AlCu2Ba in No. 166 by r2SCAN, from the Fermi surface → mean plasma energy ħω_p 5.15 eV
full-Heusler Rh2LiSi by DFT (r2SCAN) → volume per atom 12 Å³ per atom